Simulation summary

Compound  Space group  Functional  Remark  Formation energy per atom [eV per atom]
Ba2CaB2O6  R-3m  r2SCAN  -  -3.07
Zr2ScRu3  Immm  vdW-DF  doubtful: it includes the strain energy of another functional's geometry  -0.49